First-principles data

HSE gives tetragonal Ba2AuO4 (I4/mmm) a density of states within about 0.2 eV of the Fermi level of 0.053 states/eV per atom.

GGA-PBEsol gives tetragonal Ba4Ga (I4/m) a density of states within about 0.2 eV of the Fermi level of 0.910 states/eV per atom.

GAM predicts that tetragonal ZrTaSi(001) surface (I4/mmm) (14.6 Å thick) (remark: doubtful) has a density of states within about 0.2 eV of the Fermi level of 0.599 states/eV per atom.

BEEF-vdW gives rhombohedral Ag3Cu2Al3 (R3m) a density of states within about 0.2 eV of the Fermi level of 0.283 states/eV per atom.